Computed values

Q: What does revTPSS give for rhombohedral Ba$_{2}$CuO$_{2}$Br (No. 166)?
A: The calculated minimum direct energy gap is 2.296 eV.

Q: What does PBE+U give for orthorhombic Eu$_{2}$SrNi$_{6}$As$_{6}$ (No. 71)?
A: The cell volume per atom is 18 Å3/atom.